DFT results

diamond (carbon), Ge-vacancy complex, q = 0, S = 1, approximate D$_{3d}$ symmetry by HSE06 => net spin magnetization summed over all C sites 2.02 electrons, net spin magnetization summed over all Ge sites -0.02 electrons
4H-silicon carbide (P6$_{3}$mc, #186), complex of Ti substituting for Si and P substituting for C, 4H phase, net charge 0, total spin 1/2, k sites of the carbon and silicon sublattices, approximate point group Cs by DD-PBE0 on HSE06 geometries (remark: not fully relaxed) => net spin magnetization summed over all C sites 0.14 electrons, net spin magnetization summed over all P sites 0.03 electrons, net spin magnetization summed over all Si sites 0.17 electrons, net spin magnetization summed over all Ti sites 0.67 electrons